According to r2SCAN+rVV10, a free-standing (101) film of 2 cation layers cut from tetragonal (P42/nmc) ZrO2 (indexed on a 3.6 × 3.6 × 5.2 Å cell, with 4 H2O taken up on each face per 45 Å² cell) (remark: not checked against measurements) has a deviation of the cation interplanar spacing d_1,2 from its bulk value (planes indexed from the surface, averaged over the two film surfaces) of 3.4 %.